Simulation summary

Formula & System & Theory & Remark & Energy barrier measured from the isolated adsorbed reactants [eV] \\
\hline
reaction Mo(Cp)* + H* → Mo* + CpH* on Si-terminated hexagonal MoSi2(10-11) & - & r2SCAN+rVV10//rev-vdW-DF2 & the same calculation in rev-vdW-DF2 missed its lab check; only an estimate, as no saddle converged & 3.37 \\
surface reaction N(CH₃)₃(ads) + O(ads) → CH₃N(CH₂)CH₃(ads) + OH(ads) on Mo(110) & - & r2SCAN+rVV10//rev-vdW-DF2 & the same calculation in rev-vdW-DF2 missed its lab check & 1.40 \\
reaction Ru(EtCp)(dmpd)* + O* → Ru(cyclo[C(CHCH3)CHCHCHCH])(dmpd)* + OH* on Ru(0001) precovered with 7.5 O per nm² & 1.59 nm² cell, dmpd: 2,4-dimethylpentadienyl & rev-vdW-DF2 & this method missed its lab check on clean surfaces' barriers; the barrier may be too high, as the path starts above the reactants' lowest state & 1.50 \\
reaction NH* + O* → OH* + N* on Ru/Si-terminated CsCl-type RuSi(110) & - & RPBE//rev-vdW-DF2 & - & 1.11 \\
CpTiCl3* + AlH₂* → CpTiCl2* + AlH₂Cl* on the Al-terminated Al₃Ti(110) surface & - & rev-vdW-DF2 & this method missed its lab check; only an estimate, as no saddle converged & 0.40 \\
AlH₃F + TaF₄ → TaHF₄ + AlH₂F reaction with all species adsorbed on Al-terminated Al₃Ta(110) & - & RPBE//rev-vdW-DF2 & the saddle is mainly another motion than the bond's breaking & 0.30 \\
*TiBr₄ + *H → *TiBr₃ + *HBr on the mixed N/Ti-terminated TiN(100) surface & - & rev-vdW-DF2 & this method missed its lab check; freeing the products takes more than this barrier; only an estimate, as no saddle converged; a reactant or product has no intact minimum & 1.90 \\
conversion of Ru(CH₃CH(CH₂)CH₃)F₄* + H* to RuF₄* + CH₃CH(CH₃)CH₃* over the Al-terminated (100) surface of RuAl & - & RPBE//rev-vdW-DF2 & the saddle is only one stage's, and another may be higher; a much lower path may exist; DFT didn't follow the whole path & 1.38 \\